r2SCAN+rVV10 predicts that a single F adatom on the Mo(211) surface (remark: the slab's magnetism may be an artefact) has a nearest-neighbour distance to Mo at the preferred adsorption site of 2.09 Å, an adatom z coordinate at its ground-state site, with the clean surface's topmost atom at z = 0 of 1.64 Å, a Bader partial charge at the energetically preferred site of -0.73 e and a magnitude of the adatom's Hirshfeld magnetic moment (spin only) at the lowest-energy site of 0.00 Bohr magnetons.